DFT results

Within PBE, CdPbSeSnTe$_2$ (Cm) (remark: doubtful: it includes the strain energy of another functional's geometry) is found to have a mixing enthalpy with respect to Cm PbCdSnTe$_3$ and Cm PbCdSnSe$_3$ of 13.86 meV per atom.